{"formula": "the reaction (CH3)2NNH2* → CH3N(CH2)NH2* + H* on Rh(111) precovered with 7.9 NH per nm²", "case": "1.01 nm² cell", "xc": "rev-vdW-DF2", "remark": "this method missed its lab check on clean surfaces' barriers; the barrier may be too high, as the path starts above the reactants' lowest state", "reaction barrier measured from the adsorbed reactant [eV]": 1.33, "TS energy vs. gas-phase reactant [eV]": 0.68}
{"formula": "cyclo[C(CH2CH3)(SiI2)CHCHCHCH]* → cyclo[C(CH2CH3)(SiI)CHCHCHCH]* + I* on the Ni/Si-terminated NiSi(010) surface (axes b < a < c)", "xc": "optB88-vdW//rev-vdW-DF2", "remark": "the same calculation in rev-vdW-DF2 missed its lab check", "reaction barrier measured from the adsorbed reactant [eV]": 0.24}
{"formula": "reaction Mo(PF3)* → Mo* + PF3* on Mo/Si-terminated tetragonal MoSi2(110)", "xc": "r²SCAN+rVV10//rev-vdW-DF2", "remark": "the same calculation in rev-vdW-DF2 missed its lab check; a ligand is bound by another atom than usual; the saddle has no imaginary mode on a rigid slab", "reaction barrier measured from the adsorbed reactant [eV]": 0.18}
{"formula": "the reaction HCOOH* → COOH* + H* on Ir(211) precovered with 1.6 hfac per nm²", "case": "1.82 nm² cell, hfac: hexafluoroacetylacetonate", "xc": "rev-vdW-DF2", "remark": "this method missed its lab check on clean surfaces' barriers; the barrier may be too high, as the path starts above the reactants' lowest state; the path may rise further; only an estimate, as no saddle converged", "reaction barrier measured from the adsorbed reactant [eV]": 0.56, "reverse activation barrier from the separately adsorbed products [eV]": 1.35}